Computed values

At the rigid-ion Morse (force field) level, rhombohedral ordered Mg0.5Zn0.5O in R3m ((0001) in-plane biaxial strain of +0.5%) shows a lowest optical phonon frequency at Γ (imaginary shown as negative) of 114.8 1/cm.
At the PET-OMat-S+D3(BJ) (machine-learned potential) level, rhombohedral ordered AlP0.5As0.5 in R3m shows a lowest optical phonon frequency at Γ (imaginary shown as negative) of 80.85 1/cm.
At the SevenNet-0+D3(BJ) (machine-learned potential) level, orthorhombic Cd2HgS2Se in Imm2 shows a lowest optical phonon frequency at Γ (imaginary shown as negative) of 21.73 1/cm.
According to PET-OMat-S (machine-learned potential), VWCr2N2 in P4mm has a lowest optical phonon frequency at Γ (imaginary shown as negative) of 128.8 1/cm.
According to MACE-MPA-0 (machine-learned potential), monoclinic AlIn5PSb5 in Cm has a lowest optical phonon frequency at Γ (imaginary shown as negative) of 37.50 1/cm.
At the DFT (PBE) level, TiO2-B (at p = 6 GPa) shows a lowest optical phonon frequency at Γ (imaginary shown as negative) of 120.6 1/cm.
At the DFT (PBEsol) level, tetragonal TlAlSb2 (thallium aluminum antimonide) in P-4m2 (+3% [100]/[001] shear strain) shows a lowest optical phonon frequency at Γ (imaginary shown as negative) of 34.08 1/cm.
At the EAM (force field) level, tetrataenite (FeNi) ((001) in-plane biaxial strain of +0.5%) shows a lowest optical phonon frequency at Γ (imaginary shown as negative) of 381.9 1/cm.
According to PBE+U, orthorhombic ordered Sr0.5Ca0.5HfO3 in Cmmm has a lowest optical phonon frequency at Γ (imaginary shown as negative) of -100.5 1/cm.
At the DFT (PBE) level, cubic SrF2 in Fm-3m (at 4 GPa) shows a lowest optical phonon frequency at Γ (imaginary shown as negative) of 224.8 1/cm and a relative permittivity εr (electronic contribution, averaged over directions) of 2.254. Experiment gives SrF2 (fluorite, Fm-3m) at ambient pressure an electronic permittivity of 2.08.
At the PET-OMat-S (machine-learned potential) level, tetragonal KCuMoN2 (potassium copper molybdenum nitride) in P-4m2 shows a lowest optical phonon frequency at Γ (imaginary shown as negative) of 45.06 1/cm.
At the CHGNet 0.3.0 (machine-learned potential) level, orthorhombic HfK4CO6 in Imm2 shows a lowest optical phonon frequency at Γ (imaginary shown as negative) of 48.82 1/cm.
At the DFT (PBEsol) level, LiBO2 in P21/c (at 6 GPa) shows a lowest optical phonon frequency at Γ (imaginary shown as negative) of 143.9 1/cm, a relative permittivity εr (electronic contribution, averaged over directions) of 2.918 and a n∞ (orientational average) of 1.708.
At the DFT (PBEsol) level, tetragonal NiSe (nickel selenide) in P42/mmc ([001] axis strained uniaxially by +1.5%) shows a lowest optical phonon frequency at Γ (imaginary shown as negative) of 121.5 1/cm.
According to SevenNet-0 (machine-learned potential), monoclinic Ni4Zn3Si3 (nickel zinc silicide) in Pm has a lowest optical phonon frequency at Γ (imaginary shown as negative) of 65.30 1/cm.
According to PET-OMat-S (machine-learned potential), tetragonal Co-Ni-Cu compound CoNiCu in I4mm has a lowest optical phonon frequency at Γ (imaginary shown as negative) of 157.8 1/cm.